Within r2SCAN+rVV10, orthorhombic Cs5NaSe3 in Amm2 is found to have a D_calc of 4.39 g/cm³, a ΔE vs. competing phases of 23 meV per atom and a cohesive energy Ec of 2.76 eV/atom.
orthorhombic CrPd in Cmcm was studied in PBE, where its maximum magnetic moment on an individual atom equals 2.96 Bohr magnetons, its μ_0M_s equals 0.00 T, its absolute DOS spin polarization at EF equals 0.0 % and its energy by which FM order is favored over the best competing order equals -334.5 meV per magnetic atom.
cubic Y2Rh6B in Fm-3m was studied in PBE, where its formation energy per atom equals -0.71 eV/atom.
Within r2SCAN+rVV10, cubic Tl2PbF6 in Fm-3m is found to have an incompressibility of 25 GPa.
Within r2SCAN+rVV10, Ag2WSe4 in I-4 is found to have a magnetic moment of 0.00 μ_B/atom.
Within r2SCAN+U, orthorhombic Co2OCl2 in Fddd is found to have a formation energy per atom of -1.04 eV/atom.
Within r2SCAN+rVV10, monoclinic Na2TeI6 in C2/m is found to have a magnetic moment of 0.00 μ_B/atom.
Sr2LaSiCl3 in P4/mmm was studied in r2SCAN, where its average volume per atom equals 31.9 Å³ per atom.
cubic Dy2PdHg in Fm-3m was studied in PBE, where its D_calc equals 11.11 g/cm³, its ΔE vs. competing phases equals 50 meV per atom and its density of states at the Fermi level equals 0.58 per eV per atom.
tetragonal TiBeSi2 in I4/mmm was studied in r2SCAN, where its magnetic moment equals 0.00 μ_B/atom.
orthorhombic CePt2Si in Cmcm was studied in r2SCAN, where its average volume per atom equals 19.5 Å³ per atom.
Within r2SCAN+U+rVV10, orthorhombic manganous chloride in Pnma is found to have an average volume per atom of 22.6 Å³ per atom.
Within r2SCAN, trigonal Hf2TiCo3As3 in P3m1 is found to have a D_calc of 9.61 g/cm³, a ΔE vs. competing phases of 8 meV per atom and a cohesive energy Ec of 5.29 eV/atom.
Within r2SCAN, monoclinic Cu4NiO5 in C2 is found to have a D_calc of 6.61 g/cm³, a ΔE vs. competing phases of 48 meV per atom and a cohesive energy Ec of 4.25 eV/atom.
Within r2SCAN, Ca2EuAlO5 in P4mm is found to have an incompressibility of 150 GPa.
cubic sodium metaniobate (compare: structure) was studied in RPBE against the same structure, where its relative energy ΔE_RPBE with respect to the trial's reported lower-energy structure equals 25 meV per atom.
orthorhombic Ba2AuAs in Cmcm was studied in r2SCAN, where its D_calc equals 6.08 g/cm³, its ΔE vs. competing phases equals 120 meV per atom, its cohesive energy Ec equals 3.63 eV/atom and its density of states at the Fermi level equals 0.44 per eV per atom.
Within r2SCANh, orthorhombic arsenic dioxide in Pnma is found to have a theoretical Eg^dir of 5.74 eV, a D_calc of 4.27 g/cm³ and a ΔE vs. competing phases of -4 meV per atom.
Within r2SCAN+U, monoclinic Li2NiO3 in C2/m (metal: Li) is found to have a reduction potential vs. Li of 2.52 V, a Li capacity of the first reduction step of 445 mAh/g, an oxidation potential vs. Li metal of 3.55 V and a first-step Li extraction capacity of 333 mAh/g.
Within PBE0, triclinic Mg5B6O14 in P-1 is found to have an average volume per atom of 9.7 Å³ per atom.
Within r2SCAN+U, tetragonal MnMo2O4 in I41/amd is found to have a formation energy per atom of -1.98 eV/atom.
Within r2SCAN, trigonal PdPtTe4 in P-3m1 is found to have a theoretical VBM–CBM gap of 0.00 eV.
Within PBE, tetragonal Sc4GaTe2 in I4/mcm is found to have a maximum magnetic moment on an individual atom of 0.34 Bohr magnetons, a μ_0M_s of 0.16 T, an absolute DOS spin polarization at EF of 18 % and an energy by which FM order is favored over the best competing order of 2.1 meV per magnetic atom.
orthorhombic SrCrF4 in Cmc21 was studied in r2SCAN+rVV10, where its incompressibility equals 66 GPa.